Relaxed structures from a DFT study of a Si vacancy near the interface of SiO2 on Si0.75Ge0.25(110) strained to Si

They can include metastable forms and reference structures, such as a clean host or a free molecule. Learned potentials proposed many of the starting structures, and made any amorphous part.

A periodic cell (Ge24H6O73Si127, charge -2), relaxed in r2SCAN:
230
Lattice="10.8886 0 0 0 11.5491 0 -0.1192 0.8476 31.2664" pbc="T T T"
Si 1.512 0.304 0.641
Si 7.951 2.137 0.65
Si 1.52 4.075 0.556
Si 7.981 6.061 0.633
Si 2.881 6.013 0.691
Si 1.479 7.878 0.661
Si 2.744 9.86 0.713
Si 2.913 2.186 0.793
Si 6.703 4.112 0.849
Si 6.721 8.02 0.818
Si 8.086 9.922 0.813
Si 6.636 0.199 0.864
Si 0.027 0.271 2.529
Si 9.509 2.162 2.476
Si 0.036 4.081 2.464
Si 9.517 5.984 2.462
Ge 0.028 7.919 2.575
Si 9.555 9.898 2.625
Si 4.05 6.005 2.72
Si 4.004 9.874 2.701
Si 5.361 0.219 2.802
Si 4.054 2.154 2.812
Ge 5.437 4.08 2.835
Ge 5.41 7.962 2.759
Si 8.202 2.121 4.511
Si 1.28 4.121 4.513
Si 8.236 5.989 4.498
Si 1.258 0.231 4.578
Si 6.792 0.243 4.65
Si 2.677 6.002 4.606
Si 1.31 7.904 4.62
Si 6.87 7.892 4.606
Ge 2.659 9.863 4.643
Ge 8.211 9.869 4.611
Ge 2.627 2.167 4.682
Si 6.896 4.071 4.69
Ge 9.511 2.069 6.548
Ge 10.841 4.092 6.516
Si 4.09 5.993 6.503
Si 9.479 6.059 6.513
Si 5.477 7.912 6.47
Si 4.122 9.821 6.542
Si 5.474 0.204 6.609
Ge 4.094 2.162 6.632
Si 5.492 4.101 6.579
Si -0.015 7.936 6.563
Si 9.532 9.849 6.601
Si 0.074 11.694 6.608
Ge 2.659 5.916 8.438
Si 8.124 2.148 8.515
Si 1.299 3.989 8.492
Si 6.796 4.093 8.522
Ge 8.102 6.086 8.495
Si 1.358 7.914 8.482
Si 6.674 8.032 8.473
Si 8.139 9.884 8.5
Si 6.768 0.235 8.58
Si 2.735 2.128 8.595
Si 3.031 9.557 8.615
Ge 1.54 11.609 8.6
Si 4.825 8.297 9.932
Si 9.527 2.176 10.421
Si 10.836 4.116 10.415
Si 4.028 6.122 10.357
Si 0.028 8.032 10.443
Si 9.479 9.893 10.436
Si 4.067 2.172 10.521
Ge 5.436 4.164 10.486
Ge 9.481 6.113 10.519
Si 0.008 11.764 10.469
Ge 5.421 11.707 10.606
Si 5.249 9.455 11.896
Si 8.173 2.394 12.348
Si 1.311 4.132 12.337
Ge 2.662 6.096 12.319
Ge 7.902 9.873 12.277
Si 2.674 2.216 12.401
Si 6.853 4.34 12.411
Ge 7.884 6.531 12.382
Si 1.353 8.09 12.415
Si 1.44 11.767 12.354
Si 6.882 0.489 12.453
Si 2.886 9.893 12.544
Ge 9.573 2.289 14.244
Si 9.445 6.144 14.191
Si 5.342 8.204 14.206
Si 4.057 2.252 14.306
Si 5.423 4.168 14.289
Si -0.012 4.257 14.275
Ge 4.096 6.176 14.291
Si 10.812 8.038 14.312
Si 9.359 9.875 14.251
Ge -0.024 11.766 14.272
Si 5.414 11.898 14.34
Si 3.948 10.023 14.62
Si 1.431 4.205 16.136
Ge 8.058 6.146 16.142
Si 2.719 2.245 16.232
Ge 8.21 2.259 16.247
Si 6.742 4.166 16.228
Si 2.714 6.134 16.23
Si 6.633 8.098 16.246
Si 8.052 9.965 16.211
Ge 1.255 8.054 16.34
Si 1.256 11.935 16.317
Si 6.75 11.903 16.268
Si 2.603 10.032 16.524
Si 9.465 6.001 18.025
Si 0.156 4.266 18.05
Si 9.372 10.023 18.134
Si 4.073 2.252 18.178
Si 9.642 2.389 18.178
Si 5.422 4.173 18.179
Si 4.022 6.065 18.164
Si 10.622 8.023 18.231
Si 5.423 11.87 18.212
Si 5.28 8.02 18.302
Si 10.809 11.876 18.26
Si 3.968 10.045 18.432
O 8.555 5.567 19.349
H 3.175 2.264 19.375
O 8.592 2.815 19.389
O 1.014 4.409 19.48
O 8.457 10.153 19.519
O 6.335 4.164 19.575
O 3.115 6.024 19.551
O 0.871 11.619 19.597
O 6.373 11.814 19.576
O 6.102 7.742 19.752
Si 7.913 4.191 19.909
O 3.175 10.335 19.875
Si 1.906 5.396 20.403
Si 7.386 10.912 20.443
Si 0.26 7.97 20.499
Si 1.759 10.695 20.584
O 1.023 6.612 21.003
O 1.048 9.304 20.996
H 9.839 7.989 21.186
Si 6.105 8.234 21.28
O 6.629 9.765 21.312
O 8.203 4.19 21.484
O 8.084 11.917 21.51
O 2.489 4.557 21.659
O 4.629 8.237 21.977
O 1.9 11.505 21.975
O 6.985 7.26 22.269
O 3.093 2.137 22.587
O 4.945 4.018 22.568
Si 3.346 3.73 22.715
Si 8.7 4.636 22.926
Si 7.699 0.861 22.994
O 6.611 2.048 23
O 9.179 6.191 23.012
Si 2.077 1.019 23.163
O 9.941 3.744 23.427
Si 8.094 7.312 23.464
Si 6.078 3.447 23.589
Si 4.447 8.361 23.577
O 0.715 1.743 23.659
O 8.415 8.904 23.651
O 9.034 1.294 23.774
O 7.358 4.41 23.834
O 7.009 11.203 23.79
O 3.206 9.307 23.96
Si 10.201 2.326 24.168
O 4.115 6.888 24.192
O 5.813 8.952 24.236
O 2.927 4.091 24.255
Si 7.221 9.744 24.398
O 2.688 11.812 24.469
H 0.409 9.22 24.687
O 0.798 10.082 24.847
O 5.331 3.287 25.031
O 7.821 6.887 25.034
Si 2.398 10.292 24.96
Si 3.885 3.82 25.541
Si 3.608 6.716 25.725
O 10.122 2.57 25.776
O 2.003 6.973 25.83
O 7.586 9.943 25.963
O 10.289 7.163 26.113
O 9.053 4.9 26.327
O 4.002 5.254 26.296
Si 8.801 6.498 26.269
H 6.653 0.719 26.496
O 3.252 2.705 26.507
O 2.889 10.047 26.493
O 4.375 7.86 26.558
Si 0.807 7.052 26.916
Si 9.461 3.463 26.951
Si 6.773 10.902 27.003
O 5.323 10.268 27.227
Si 4.075 9.276 27.281
O 8.142 2.798 27.625
O 8.132 7.053 27.627
O 1.386 1.324 27.799
Si 2.662 2.299 27.944
O 0.89 5.784 27.888
O 1.018 8.33 27.866
O 10.484 3.615 28.199
O 7.506 10.901 28.441
O 9.889 12.041 28.557
O 2.187 3.651 28.705
O 9.703 9.44 28.718
O 3.76 1.504 28.83
Si 0.804 4.483 28.824
O 3.841 8.857 28.831
O 7.409 4.947 28.909
Si 7.472 3.349 28.999
Si 7.428 6.546 28.986
Si 0.562 12.134 28.974
O 5.946 2.842 29.081
O 5.91 7.115 29.054
Si 0.38 9.191 29.06
O 1.136 10.624 29.123
Si 8.955 10.826 29.103
Si 4.77 7.971 29.835
Si 4.815 2.064 29.925
O 8.326 2.899 30.311
O 8.317 6.98 30.28
O 0.687 1.333 30.404
O 0.564 4.867 30.373
O 0.516 8.502 30.51
O 3.796 6.97 30.654
O 8.877 10.916 30.705
O 5.529 0.899 30.784
O 5.552 8.994 30.807
H 3.559 10.723 30.83
O 4.004 3.046 30.918
H 5.611 5 30.995

A periodic cell (Ge24H6O73Si127, charge -2), relaxed in r2SCAN:
230
Lattice="10.8886 0 0 0 11.5491 0 -0.1192 0.8476 31.2664" pbc="T T T"
Si 1.513 0.326 0.642
Si 7.957 2.164 0.649
Si 1.522 4.096 0.559
Si 7.99 6.084 0.642
Si 2.879 6.037 0.7
Si 1.481 7.903 0.675
Si 2.748 9.885 0.732
Si 2.919 2.207 0.79
Si 8.094 9.94 0.819
Si 6.651 0.22 0.863
Si 6.708 4.139 0.852
Si 6.73 8.04 0.853
Si 0.026 0.303 2.526
Si 9.515 2.201 2.475
Si 0.04 4.121 2.47
Si 9.515 6.025 2.473
Ge 0.035 7.953 2.591
Si 9.556 9.927 2.634
Si 4.05 6.045 2.732
Si 4.013 9.906 2.721
Si 5.376 0.25 2.797
Si 4.069 2.183 2.802
Ge 5.432 4.122 2.829
Ge 5.419 7.994 2.805
Si 8.195 2.191 4.499
Si 1.309 4.157 4.506
Si 8.227 6.043 4.507
Si 1.265 0.269 4.564
Si 6.806 0.291 4.642
Si 2.691 6.044 4.627
Si 1.323 7.943 4.633
Ge 8.208 9.902 4.622
Ge 2.64 2.198 4.662
Si 6.882 4.126 4.685
Si 6.847 7.943 4.686
Ge 2.672 9.9 4.668
Si 0.008 0.228 6.544
Ge 9.51 2.164 6.519
Ge 0.019 4.158 6.52
Si 4.097 6.044 6.538
Si 9.527 6.085 6.475
Si 5.473 0.257 6.587
Ge 4.085 2.208 6.622
Si 5.487 4.142 6.58
Si 0.008 7.977 6.58
Si 5.46 7.964 6.589
Si 4.105 9.888 6.602
Si 9.541 9.889 6.598
Ge 8.157 6.062 8.425
Si 6.806 0.257 8.515
Si 8.139 2.185 8.489
Si 1.358 4.14 8.527
Si 6.793 4.105 8.516
Ge 2.784 6.074 8.55
Si 1.356 7.994 8.529
Si 6.772 7.997 8.541
Si 8.169 9.888 8.504
Ge 1.382 11.771 8.527
Si 2.682 2.213 8.552
Si 2.821 9.827 8.588
Si 9.515 2.183 10.409
Si -0.035 4.12 10.431
Si 3.998 2.195 10.468
Ge 5.408 4.105 10.474
Ge 9.456 6.078 10.484
Si 4.231 6.176 10.488
Si -0.028 8.021 10.452
Si 9.425 9.882 10.491
Ge 5.401 11.817 10.469
Si 10.832 11.772 10.461
Si 4.2 9.754 10.55
Si 5.819 7.964 10.694
Si 8.132 2.188 12.319
Si 1.334 4.136 12.345
Ge 7.744 6.289 12.3
Ge 7.783 9.657 12.32
Si 2.652 2.183 12.395
Si 6.794 4.096 12.409
Ge 2.734 6.09 12.357
Si 1.31 8.016 12.4
Si 2.76 9.869 12.43
Si 1.357 11.77 12.359
Si 6.795 11.831 12.406
Ge 9.534 2.224 14.229
Si 10.821 4.224 14.234
Si 9.362 6.129 14.165
Si 9.332 9.826 14.246
Si 4.035 2.175 14.3
Si 5.398 4.079 14.305
Ge 4.194 6.163 14.324
Si 10.782 7.987 14.299
Si 5.689 8.053 14.256
Ge -0.054 11.723 14.304
Si 5.397 11.828 14.306
Si 4.124 9.841 14.381
Si 1.414 4.146 16.09
Si 2.704 2.176 16.217
Ge 8.19 2.197 16.242
Si 6.731 4.1 16.232
Si 2.733 6.055 16.216
Ge 8.05 6.083 16.163
Si 8.054 9.893 16.23
Si 6.744 11.827 16.237
Ge 1.277 7.98 16.302
Si 2.718 9.912 16.328
Si 1.319 11.821 16.289
Si 6.638 8.029 16.399
Si 0.173 4.212 18.027
Si 9.496 5.947 18.011
Si 9.66 2.333 18.142
Si 9.39 9.983 18.131
Si 4.069 2.185 18.162
Si 5.423 4.104 18.188
Si 4.015 5.993 18.176
Si 10.646 7.984 18.207
Si -0.046 11.815 18.231
Si 5.418 11.797 18.18
Si 5.275 7.942 18.364
Si 3.975 9.963 18.355
O 8.574 5.512 19.328
H 3.171 2.182 19.36
O 8.641 2.758 19.383
O 1.021 4.342 19.465
O 8.491 10.121 19.527
O 6.374 11.741 19.541
O 6.365 4.084 19.565
O 3.11 5.962 19.564
O 0.83 11.601 19.625
O 3.105 10.276 19.75
O 6.054 7.651 19.826
Si 7.945 4.131 19.893
Si 1.89 5.34 20.4
Si 7.393 10.869 20.43
Si 0.259 7.93 20.481
Si 1.749 10.652 20.558
O 1 6.56 20.984
O 1.045 9.262 20.994
H 9.83 7.954 21.151
Si 6.084 8.204 21.326
O 6.645 9.721 21.307
O 8.233 4.151 21.47
O 8.062 11.897 21.495
O 2.456 4.513 21.67
O 1.952 11.457 21.95
O 4.608 8.26 22.017
O 6.945 7.229 22.327
O 3.09 2.107 22.597
O 4.929 4.002 22.565
Si 3.332 3.702 22.722
Si 8.706 4.616 22.914
Si 7.683 0.847 22.978
O 6.588 2.029 22.986
O 9.168 6.176 23.008
Si 2.071 0.979 23.144
O 9.951 3.735 23.43
Si 8.085 7.288 23.486
O 0.694 1.696 23.62
Si 6.07 3.433 23.578
Si 4.438 8.361 23.618
O 8.405 8.882 23.663
O 9.013 1.296 23.758
O 7.358 4.389 23.812
O 7.006 11.188 23.784
O 3.186 9.284 24.008
Si 10.197 2.307 24.154
O 4.125 6.88 24.223
O 2.922 4.071 24.262
O 5.804 8.955 24.276
Si 7.221 9.736 24.409
O 2.661 11.789 24.472
H 0.38 9.201 24.794
O 0.776 10.069 24.889
O 5.334 3.285 25.027
Si 2.377 10.28 24.994
O 7.826 6.863 25.054
Si 3.888 3.809 25.544
O 10.122 2.551 25.766
Si 3.608 6.707 25.751
O 2.004 6.967 25.848
O 7.603 9.951 25.968
O 10.294 7.173 26.126
O 9.081 4.898 26.339
O 3.998 5.239 26.31
Si 8.814 6.492 26.285
H 6.662 0.722 26.505
O 3.265 2.69 26.512
O 2.881 10.05 26.525
O 4.362 7.85 26.597
Si 9.475 3.449 26.948
Si 0.809 7.048 26.933
Si 6.78 10.902 27.006
O 5.328 10.266 27.212
Si 4.076 9.281 27.301
O 8.145 2.808 27.626
O 8.144 7.057 27.639
O 1.394 1.318 27.8
Si 2.669 2.292 27.948
O 0.88 5.771 27.892
O 1.027 8.317 27.895
O 10.498 3.59 28.199
O 7.505 10.896 28.449
O 9.89 12.042 28.559
O 2.195 3.647 28.707
O 9.707 9.441 28.718
O 3.767 1.501 28.839
Si 0.807 4.47 28.828
O 7.403 4.963 28.915
O 3.858 8.889 28.86
Si 7.473 3.365 28.997
Si 7.436 6.562 29
Si 0.564 12.136 28.976
O 5.948 2.855 29.077
O 5.925 7.15 29.079
Si 0.381 9.194 29.073
O 1.137 10.626 29.13
Si 8.957 10.827 29.106
Si 4.821 2.077 29.925
Si 4.778 7.995 29.863
O 8.329 2.922 30.311
O 8.33 6.994 30.291
O 0.691 1.342 30.402
O 0.568 4.865 30.375
O 0.506 8.523 30.532
O 3.799 6.986 30.666
O 8.883 10.916 30.708
O 5.542 0.917 30.786
O 4.008 3.062 30.913
O 5.541 9.01 30.858
H 3.568 10.751 30.853
H 5.621 5.029 30.994

A periodic cell (Ge24H6O73Si127, charge -1, net moment 1 μB), relaxed in r2SCAN:
230
Lattice="10.8886 0 0 0 11.5491 0 -0.1192 0.8476 31.2664" pbc="T T T"
Si 1.514 0.298 0.643
Si 7.956 2.132 0.639
Si 1.523 4.069 0.555
Si 7.986 6.055 0.637
Si 2.878 6.01 0.695
Si 1.482 7.877 0.668
Si 2.749 9.857 0.732
Si 2.919 2.179 0.787
Si 6.707 4.107 0.845
Si 8.092 9.91 0.818
Si 6.647 0.189 0.85
Si 6.728 8.009 0.855
Si 0.025 0.263 2.528
Si 9.514 2.161 2.47
Si 0.037 4.081 2.462
Si 9.517 5.988 2.462
Ge 0.032 7.919 2.584
Si 9.551 9.89 2.64
Si 4.054 6.01 2.724
Si 4.013 9.871 2.722
Si 5.377 0.212 2.791
Si 4.072 2.143 2.798
Ge 5.433 4.083 2.823
Ge 5.419 7.959 2.81
Si 8.194 2.142 4.492
Si 1.312 4.109 4.493
Si 8.226 6 4.489
Si 1.261 0.221 4.568
Si 6.803 0.247 4.639
Si 2.687 6.003 4.612
Si 1.322 7.905 4.624
Ge 8.206 9.861 4.632
Ge 2.638 2.15 4.656
Si 6.884 4.081 4.677
Si 6.849 7.899 4.69
Ge 2.674 9.857 4.67
Si 9.541 6.035 6.441
Ge 9.509 2.106 6.512
Ge 0.014 4.096 6.498
Si 4.093 5.995 6.519
Si 5.474 0.209 6.586
Ge 4.079 2.155 6.616
Si 5.48 4.091 6.566
Si 0.008 7.937 6.57
Si 5.458 7.913 6.592
Si 4.11 9.841 6.607
Si 9.529 9.837 6.617
Si 0.01 11.717 6.554
Ge 8.165 6.002 8.373
Si 8.138 2.136 8.48
Si 1.345 4.07 8.5
Si 6.79 4.053 8.496
Ge 2.742 6.011 8.498
Si 6.782 7.929 8.544
Si 1.359 7.958 8.517
Si 8.16 9.837 8.538
Ge 1.381 11.706 8.547
Si 6.803 11.757 8.518
Si 2.681 2.148 8.551
Si 2.852 9.766 8.608
Si 9.502 2.15 10.404
Ge 5.389 4.026 10.44
Si -0.025 4.067 10.413
Si 4.143 6.047 10.439
Ge 9.508 6.045 10.391
Si -0.013 8.006 10.444
Si 3.994 2.115 10.469
Si 9.406 9.835 10.538
Ge 5.426 11.743 10.488
Si 10.815 11.734 10.48
Si 4.233 9.678 10.6
Si 5.747 7.748 10.656
Ge 7.789 6.285 12.128
Si 8.127 2.203 12.314
Si 1.318 4.128 12.339
Ge 2.711 6.078 12.348
Si 2.654 2.182 12.394
Si 6.768 4.121 12.37
Si 1.306 8.016 12.402
Si 2.751 9.869 12.438
Si 1.355 11.776 12.362
Si 6.798 11.822 12.438
Ge 7.872 9.669 12.492
Si 9.32 6.215 14.122
Ge 9.524 2.265 14.228
Si 10.787 4.276 14.203
Si 4.036 2.229 14.297
Si 5.412 4.129 14.295
Ge 4.197 6.201 14.289
Si 10.795 8.029 14.31
Si 5.6 8.175 14.3
Si 9.412 9.913 14.335
Ge -0.01 11.799 14.333
Si 5.394 11.882 14.325
Si 4.059 9.939 14.412
Si 1.403 4.216 16.064
Ge 8.042 6.13 16.136
Si 2.711 2.248 16.219
Ge 8.193 2.24 16.247
Si 6.733 4.142 16.228
Si 2.748 6.111 16.204
Ge 1.276 8.015 16.315
Si 8.073 9.956 16.268
Si 1.327 11.898 16.321
Si 6.742 11.875 16.252
Si 6.66 8.089 16.394
Si 2.688 9.969 16.362
Si 0.175 4.266 18.015
Si 9.493 5.997 17.992
Si 9.665 2.384 18.147
Si 4.069 2.241 18.17
Si 5.427 4.151 18.191
Si 4.022 6.036 18.171
Si 10.647 8.023 18.216
Si 9.398 10.031 18.167
Si 5.417 11.845 18.194
Si -0.041 11.869 18.259
Si 5.275 7.99 18.363
Si 3.974 10.009 18.369
O 8.553 5.563 19.29
H 3.166 2.244 19.362
O 8.641 2.815 19.375
O 1.029 4.393 19.444
O 3.111 6.009 19.549
O 6.388 11.779 19.537
O 6.364 4.13 19.565
O 8.503 10.153 19.559
O 0.847 11.65 19.637
O 6.061 7.702 19.814
O 3.11 10.309 19.763
Si 7.945 4.186 19.892
Si 1.901 5.375 20.397
Si 7.393 10.906 20.448
Si 0.261 7.957 20.493
Si 1.753 10.687 20.574
O 1.011 6.59 20.987
O 1.039 9.296 20.986
H 9.828 7.973 21.153
Si 6.087 8.236 21.328
O 6.629 9.761 21.307
O 8.248 4.216 21.459
O 8.062 11.933 21.506
O 2.472 4.533 21.651
O 4.611 8.274 22.017
O 1.959 11.476 21.966
O 6.963 7.262 22.312
O 3.096 2.128 22.59
O 4.934 4.025 22.56
Si 3.339 3.723 22.718
Si 8.712 4.649 22.919
Si 7.687 0.873 22.996
O 6.599 2.059 22.991
O 9.179 6.208 23.017
Si 2.081 1.005 23.157
O 9.948 3.752 23.424
Si 8.09 7.318 23.49
O 0.703 1.724 23.62
Si 6.072 3.461 23.58
Si 4.438 8.379 23.621
O 8.406 8.911 23.669
O 9.022 1.31 23.768
O 7.358 4.421 23.805
O 7.003 11.212 23.793
O 3.189 9.307 24.009
Si 10.204 2.328 24.155
O 4.125 6.896 24.22
O 2.922 4.09 24.255
O 5.807 8.973 24.272
Si 7.219 9.76 24.419
O 2.672 11.813 24.481
H 0.372 9.239 24.842
O 0.781 10.105 24.886
O 5.333 3.306 25.026
Si 2.382 10.303 25
O 7.824 6.885 25.054
Si 3.883 3.822 25.542
Si 3.604 6.718 25.747
O 10.135 2.571 25.765
O 1.999 6.971 25.837
O 7.597 9.969 25.978
O 10.291 7.177 26.132
O 9.07 4.904 26.334
O 3.992 5.25 26.309
Si 8.808 6.5 26.284
H 6.65 0.732 26.538
O 3.256 2.698 26.503
O 2.883 10.062 26.53
O 4.356 7.859 26.595
Si 9.474 3.46 26.945
Si 0.811 7.047 26.929
Si 6.775 10.908 27.027
O 5.327 10.264 27.237
Si 4.071 9.284 27.309
O 8.148 2.804 27.619
O 8.135 7.054 27.641
O 1.389 1.315 27.802
Si 2.666 2.29 27.94
O 0.89 5.773 27.893
O 1.036 8.318 27.888
O 10.493 3.599 28.2
O 7.505 10.888 28.469
O 9.89 12.033 28.571
O 2.194 3.64 28.708
O 9.711 9.43 28.718
O 3.767 1.494 28.825
Si 0.81 4.47 28.824
O 7.402 4.95 28.921
O 3.851 8.878 28.866
Si 7.477 3.351 28.993
Si 7.431 6.55 28.998
Si 0.566 12.127 28.978
O 5.954 2.837 29.08
O 5.92 7.134 29.082
Si 0.387 9.185 29.07
O 1.141 10.619 29.138
Si 8.961 10.813 29.113
Si 4.821 2.057 29.916
Si 4.77 7.976 29.861
O 8.333 2.901 30.306
O 8.326 6.979 30.291
O 0.693 1.328 30.409
O 0.57 4.856 30.375
O 0.512 8.504 30.526
O 3.791 6.959 30.659
O 8.896 10.888 30.72
O 5.535 0.891 30.779
O 4.009 3.035 30.914
O 5.528 8.98 30.873
H 3.577 10.723 30.861
H 5.613 5 30.994

A periodic cell (Ge24H6O73Si127, charge -1, net moment 1 μB), relaxed in r2SCAN:
230
Lattice="10.8886 0 0 0 11.5491 0 -0.1192 0.8476 31.2664" pbc="T T T"
Si 1.5 0.289 0.631
Si 7.935 2.121 0.641
Si 1.512 4.063 0.551
Si 7.966 6.043 0.627
Si 1.467 7.864 0.65
Si 2.87 6 0.683
Si 2.731 9.845 0.695
Si 2.902 2.17 0.784
Si 6.687 4.095 0.84
Si 6.709 8.003 0.811
Si 8.074 9.905 0.807
Si 6.623 0.181 0.855
Si 0.011 0.252 2.52
Si 9.494 2.142 2.469
Si 0.022 4.06 2.457
Si 9.504 5.963 2.454
Ge 0.012 7.899 2.563
Si 9.541 9.879 2.622
Si 4.037 5.987 2.713
Si 3.99 9.855 2.68
Si 5.347 0.199 2.796
Si 4.04 2.134 2.806
Ge 5.421 4.06 2.826
Ge 5.395 7.944 2.753
Si 8.186 2.097 4.502
Si 1.261 4.097 4.509
Si 8.221 5.965 4.486
Si 1.24 0.211 4.568
Si 6.777 0.22 4.644
Si 2.659 5.979 4.595
Si 1.292 7.882 4.605
Si 6.858 7.869 4.597
Ge 2.637 9.842 4.614
Ge 8.197 9.847 4.608
Ge 2.611 2.145 4.675
Si 6.88 4.048 4.678
Ge 9.484 2.039 6.544
Ge 10.818 4.062 6.513
Si 4.077 5.97 6.487
Si 9.459 6.032 6.501
Si 5.463 7.891 6.457
Si 10.85 7.907 6.546
Si 4.104 9.799 6.501
Si 5.453 0.179 6.601
Ge 4.08 2.14 6.622
Si 5.477 4.079 6.565
Si 9.516 9.824 6.599
Si 0.055 11.67 6.599
Ge 2.643 5.88 8.414
Si 8.098 2.126 8.517
Si 1.284 3.955 8.483
Si 6.776 4.072 8.508
Ge 8.083 6.063 8.483
Si 1.338 7.873 8.456
Si 6.659 8.014 8.464
Si 8.132 9.854 8.508
Si 2.729 2.099 8.588
Si 2.991 9.526 8.552
Ge 1.525 11.586 8.586
Si 6.749 11.743 8.575
Si 4.767 8.27 9.863
Si 4.003 6.097 10.336
Si 9.506 2.158 10.416
Si 10.832 4.091 10.411
Si 0.031 8 10.425
Si 9.496 9.857 10.43
Si 4.049 2.168 10.526
Ge 5.435 4.153 10.479
Ge 9.482 6.087 10.491
Si -0.01 11.76 10.457
Ge 5.457 11.735 10.64
Si 4.928 9.558 11.762
Si 1.304 4.138 12.337
Ge 2.659 6.099 12.305
Si 2.673 2.23 12.412
Si 8.181 2.335 12.364
Si 6.859 4.302 12.404
Ge 7.935 6.489 12.378
Si 1.312 8.062 12.42
Ge 8.071 9.841 12.376
Si 1.385 11.819 12.361
Si 6.887 0.401 12.505
Si 2.743 9.919 12.591
Si 9.46 6.15 14.217
Ge 4.139 6.223 14.236
Si 5.343 8.31 14.162
Si 4.068 2.287 14.309
Ge 9.573 2.309 14.269
Si 5.443 4.197 14.287
Si 0.005 4.268 14.286
Si 9.46 9.903 14.339
Ge 0.009 11.821 14.323
Si -0.046 8.027 14.357
Si 5.408 11.922 14.367
Si 3.914 10.076 14.618
Si 1.477 4.242 16.129
Ge 8.057 6.17 16.149
Si 6.744 4.192 16.237
Si 2.776 6.173 16.213
Si 6.65 8.14 16.224
Si 8.078 9.996 16.241
Si 2.758 2.278 16.254
Ge 8.211 2.287 16.265
Si 6.761 11.925 16.284
Si 1.298 11.974 16.349
Ge 1.292 8.063 16.369
Si 2.619 10.053 16.548
Si 0.183 4.303 18.039
Si 9.478 6.032 18.027
Si 4.101 2.278 18.204
Si 9.669 2.419 18.178
Si 5.445 4.196 18.201
Si 4.051 6.087 18.169
Si 10.646 8.042 18.247
Si 9.399 10.045 18.161
Si 5.447 11.893 18.233
Si 5.295 8.048 18.307
Si -0.055 11.903 18.277
Si 3.993 10.071 18.451
H 3.189 2.286 19.389
O 8.636 2.85 19.394
O 8.587 5.594 19.357
O 1.026 4.439 19.473
O 3.114 6.059 19.53
O 8.495 10.169 19.546
O 6.373 4.188 19.579
O 0.894 11.644 19.608
O 6.415 11.833 19.577
O 6.13 7.772 19.742
Si 7.949 4.218 19.925
O 3.191 10.356 19.883
Si 1.925 5.415 20.404
Si 0.277 7.983 20.52
Si 7.413 10.93 20.463
Si 1.776 10.715 20.6
O 1.044 6.627 21.015
O 1.064 9.321 20.995
H 9.854 8.002 21.199
Si 6.125 8.249 21.283
O 6.639 9.784 21.312
O 8.231 4.21 21.495
O 8.106 11.934 21.526
O 2.523 4.566 21.639
O 4.646 8.241 21.969
O 1.915 11.519 21.985
O 7.012 7.274 22.258
O 3.107 2.148 22.583
O 4.964 4.026 22.57
Si 3.365 3.741 22.714
Si 8.717 4.649 22.946
Si 7.715 0.873 23.014
O 6.628 2.059 23.01
O 9.195 6.204 23.026
Si 2.094 1.035 23.174
O 9.956 3.753 23.442
Si 8.106 7.324 23.471
Si 6.09 3.456 23.6
Si 4.454 8.368 23.572
O 0.731 1.757 23.667
O 8.425 8.916 23.66
O 9.05 1.303 23.791
O 7.369 4.421 23.842
O 7.02 11.211 23.799
O 3.217 9.32 23.95
Si 10.217 2.335 24.182
O 2.935 4.102 24.248
O 4.116 6.895 24.184
O 5.824 8.956 24.228
Si 7.227 9.751 24.408
O 2.705 11.822 24.475
H 0.401 9.239 24.739
O 0.804 10.105 24.819
O 5.333 3.294 25.035
O 7.82 6.894 25.036
Si 2.404 10.3 24.954
Si 3.885 3.827 25.541
Si 3.609 6.722 25.718
O 10.138 2.576 25.788
O 2.004 6.978 25.824
O 7.58 9.945 25.974
O 10.287 7.159 26.114
O 9.045 4.899 26.326
O 4.002 5.261 26.293
Si 8.799 6.497 26.27
H 6.653 0.722 26.509
O 3.242 2.713 26.504
O 4.38 7.864 26.549
O 2.879 10.04 26.489
Si 0.809 7.047 26.911
Si 9.459 3.464 26.954
Si 6.765 10.903 27.013
O 5.31 10.276 27.229
Si 4.069 9.275 27.278
O 8.138 2.792 27.621
O 8.127 7.047 27.629
O 1.376 1.319 27.794
Si 2.652 2.295 27.938
O 0.898 5.777 27.882
O 1.014 8.325 27.863
O 10.472 3.62 28.21
O 7.491 10.892 28.456
O 9.876 12.033 28.557
O 2.179 3.64 28.713
O 9.693 9.431 28.714
O 3.751 1.495 28.822
Si 0.8 4.481 28.822
O 3.832 8.848 28.827
O 7.398 4.936 28.913
Si 7.466 3.338 28.994
Si 7.42 6.535 28.983
Si 0.551 12.128 28.967
O 5.942 2.826 29.083
O 5.902 7.105 29.055
Si 0.371 9.184 29.053
O 1.125 10.618 29.125
Si 8.946 10.817 29.103
Si 4.758 7.96 29.828
Si 4.806 2.05 29.917
O 8.319 2.887 30.309
O 8.308 6.966 30.281
O 0.673 1.325 30.4
O 0.558 4.869 30.372
O 0.503 8.49 30.503
O 3.784 6.958 30.649
O 8.876 10.9 30.709
O 5.512 0.881 30.782
O 5.535 8.98 30.809
H 3.546 10.707 30.812
O 3.997 3.028 30.918
H 5.59 4.985 30.992
